First-principles data

With r2SCAN+rVV10, we obtain for Hf4CO (No. 14) a theoretical E_g of 0.00 eV.
Calculations on SrNb4O10 (No. 1) with HSE06 yield a theoretical E_g of 0.97 eV.